Calculated properties

[r²SCAN] Ti2NbC3 [Immm]: highest vibration at Γ, without the longitudinal shift = 676 cm⁻¹